Calculated properties

At the PET-OMAD-S (machine-learned potential) level, Pb6S3SeTe2 (C2/m) shows a volume of 28.6 Å³/atom.